Computed values

According to r²SCAN shifted to the HSE06 gap, La2YScO6 (P21/c, No. 14) has a refractive index at 589 nm normal to the ab plane of 2.01, a refractive index along the b axis at 589 nm of 2.04 and a refractive index for 589 nm light polarised parallel to the a-axis of 2.06.

According to r²SCAN+rVV10 shifted to the HSE06 gap, Cs3SiTe3 (C2/m, No. 12) has a refractive index (589 nm, 49° from c) of 2.28, a refractive index along the b axis at 589 nm of 2.37 and a n (λ = 589 nm, E at 24° to a) of 2.37.

According to r²SCAN shifted to the HSE06 gap, Cs3Pt2O4 (Cmcm, No. 63) has a refractive index for 589 nm light polarised parallel to the a-axis of 2.18, a refractive index along the b axis at 589 nm of 1.89 and a refractive index n in the crystallographic c direction at λ = 589 nm of 0.02.

According to r²SCAN+U+rVV10 shifted to the HSE06 gap, MnInSnCl5 (C2/c) has a refractive index at 589 nm nearly normal to the ab plane of 2.02, a n (λ = 589 nm, E at 5° to a) of 2.05 and a refractive index along the b axis at 589 nm of 2.07.

At the r²SCAN shifted to the HSE06 gap level, LaNb3O9 (C2/m, No. 12) shows an index of refraction at 589 nm approximately perpendicular to the bc-plane of 2.26, a refractive index along the b axis at 589 nm of 2.31 and a refractive index (589 nm, 7° from c) of 2.32.

At the r²SCAN+rVV10 shifted to the HSE06 gap level, C8H10Br3Cu2NO2 (P-1) shows a principal refractive index at 589 nm (45° from b) of 1.80, a n (λ = 589 nm, E at 5° to a) of 1.96 and a principal refractive index at 589 nm (46° from b) of 2.00.

According to r²SCAN shifted to the HSE06 gap, FrSbTeO6 (Imma, No. 74) has a refractive index for 589 nm light polarised parallel to the a-axis of 1.94, a refractive index along the b axis at 589 nm of 1.93 and a refractive index n in the crystallographic c direction at λ = 589 nm of 1.93.

According to r²SCAN shifted to the HSE06 gap, Ag2CuPSe4 (I-4, No. 82) has a refractive index for 589 nm light polarised normal to the c axis of 3.70 and a refractive index n in the crystallographic c direction at λ = 589 nm of 3.79.

According to r²SCAN+U shifted to the HSE06 gap, PaV3O6 (R3, No. 146) has a refractive index for 589 nm light polarised normal to the c axis of 2.84 and a refractive index n in the crystallographic c direction at λ = 589 nm of 2.18.

At the r²SCAN+rVV10 shifted to the HSE06 gap level, NaTlNpS3 (P21/m, No. 11) shows a refractive index (589 nm, 21° from c) of 2.76, a n (λ = 589 nm, E at 25° to a) of 2.89 and a refractive index along the b axis at 589 nm of 3.00.

At the r²SCAN shifted to the HSE06 gap level, RbPuO3(SeO3) (P1) shows a principal refractive index at 589 nm (36° from b) of 1.77, a refractive index (589 nm, 23° from c) of 1.94 and a n (λ = 589 nm, E at 43° to a) of 2.10.

According to r²SCAN+U shifted to the HSE06 gap, NaNi2H3S2O10 (C2/m, No. 12) has a refractive index (589 nm, 28° from c) of 1.66, a refractive index along the b axis at 589 nm of 1.67 and a n (λ = 589 nm, E at 53° to a) of 1.70.

According to r²SCAN shifted to the HSE06 gap, HoPS (Pnma, No. 62) has a refractive index for 589 nm light polarised parallel to the a-axis of 3.84, a refractive index along the b axis at 589 nm of 3.99 and a refractive index n in the crystallographic c direction at λ = 589 nm of 3.21.

According to r²SCAN shifted to the HSE06 gap, Li2HfTeO6 (R3, No. 146) has a refractive index for 589 nm light polarised normal to the c axis of 1.93 and a refractive index n in the crystallographic c direction at λ = 589 nm of 1.94.

According to r²SCAN shifted to the HSE06 gap, TlClO4 (Pnma) has a refractive index for 589 nm light polarised parallel to the a-axis of 1.76, a refractive index along the b axis at 589 nm of 1.75 and a refractive index n in the crystallographic c direction at λ = 589 nm of 1.76. In the lab, it shows a refractive index of 1.6427 (at 589 nm, least principal value) and a refractive index of 1.6542 (orthorhombic, at 589 nm, greatest principal value).

According to r²SCAN shifted to the HSE06 gap, Li2AgRhBr6 (R3) has a refractive index for 589 nm light polarised normal to the c axis of 2.53 and a refractive index n in the crystallographic c direction at λ = 589 nm of 2.59.

At the r²SCAN shifted to the HSE06 gap level, Pa3SiN6 (Cmc21, No. 36) shows a refractive index for 589 nm light polarised parallel to the a-axis of 2.85, a refractive index along the b axis at 589 nm of 2.71 and a refractive index n in the crystallographic c direction at λ = 589 nm of 2.66.

According to r²SCAN+U shifted to the HSE06 gap, LiMnTiO4 (C2/c, No. 15) has a refractive index at 589 nm nearly normal to the ab plane of 2.05, a n (λ = 589 nm, E at 6° to a) of 2.25 and a refractive index along the b axis at 589 nm of 2.31.

At the r²SCAN shifted to the HSE06 gap level, Y3BiO6 (R-3, No. 148) shows a refractive index for 589 nm light polarised normal to the c axis of 2.13 and a refractive index n in the crystallographic c direction at λ = 589 nm of 2.12.

According to r²SCAN shifted to the HSE06 gap, K2HfGe2O7 (C2/c) has a refractive index at 589 nm normal to the ab plane of 1.73, a refractive index for 589 nm light polarised parallel to the a-axis of 1.77 and a refractive index along the b axis at 589 nm of 1.78.

At the r²SCAN shifted to the HSE06 gap level, Mn2P2S7 (C2, No. 5) shows a n (λ = 589 nm, E at 37° to a) of 2.39, a refractive index along the b axis at 589 nm of 2.40 and a refractive index (589 nm, 20° from c) of 2.45.

At the r²SCAN+U shifted to the HSE06 gap level, V2O(PO4)2 (Pnma, No. 62) shows a refractive index for 589 nm light polarised parallel to the a-axis of 2.16, a refractive index along the b axis at 589 nm of 2.26 and a refractive index n in the crystallographic c direction at λ = 589 nm of 2.01.

At the r²SCAN+U shifted to the HSE06 gap level, Li5Ni4AlO10 (P1, No. 1) shows a principal refractive index at 589 nm (34° from b) of 2.26, a n (λ = 589 nm, E at 25° to a) of 2.54 and a refractive index (589 nm, 29° from c) of 2.75.

At the r²SCAN+rVV10 shifted to the HSE06 gap level, CsTbCdTe3 (Cmcm, No. 63) shows a refractive index for 589 nm light polarised parallel to the a-axis of 2.92, a refractive index along the b axis at 589 nm of 2.65 and a refractive index n in the crystallographic c direction at λ = 589 nm of 2.89.

According to r²SCAN+rVV10 shifted to the HSE06 gap, C6H24Br2N4O2 (P21/c, No. 14) has a n (λ = 589 nm, E at 38° to a) of 1.62, a refractive index along the b axis at 589 nm of 1.65 and a refractive index (589 nm, 40° from c) of 1.67.

At the r²SCAN+rVV10 shifted to the HSE06 gap level, C5H4AgN2O6Re (P21/c, No. 14) shows a refractive index along the b axis at 589 nm of 1.81, a n(589 nm) for E ⊥ bc of 1.90 and a refractive index n in the crystallographic c direction at λ = 589 nm of 1.99.

According to r²SCAN+rVV10 shifted to the HSE06 gap, C18H26CuN4O4 (P-1, No. 2) has a refractive index (589 nm, 30° from c) of 1.57, a principal refractive index at 589 nm (32° from b) of 1.74 and a n (λ = 589 nm, E at 37° to a) of 1.85.

According to r²SCAN+rVV10 shifted to the HSE06 gap, C15H10BrNO2 (Cc, No. 9) has a refractive index along the b axis at 589 nm of 1.67, a refractive index at 589 nm nearly normal to the ab plane of 1.85 and a n (λ = 589 nm, E at 4° to a) of 2.15.

At the r²SCAN+rVV10 shifted to the HSE06 gap level, ZnInAlSe4 (I-4, No. 82) shows a refractive index for 589 nm light polarised normal to the c axis of 2.73 and a refractive index n in the crystallographic c direction at λ = 589 nm of 2.67.

According to r²SCAN+rVV10 shifted to the HSE06 gap, TbHI2 (R3m, No. 160) has a refractive index for 589 nm light polarised normal to the c axis of 2.45 and a refractive index n in the crystallographic c direction at λ = 589 nm of 2.41.

According to r²SCAN+rVV10 shifted to the HSE06 gap, C21H14N2OS (P-1, No. 2) has a n (λ = 589 nm, E at 28° to a) of 1.79, a principal refractive index at 589 nm (41° from b) of 1.99 and a refractive index (589 nm, 40° from c) of 2.04.

According to r²SCAN+rVV10 shifted to the HSE06 gap, C8H8Cl2O4S (P-1, No. 2) has a n (λ = 589 nm, E at 37° to a) of 1.67, a principal refractive index at 589 nm (36° from b) of 1.76 and a refractive index (589 nm, 40° from c) of 1.77.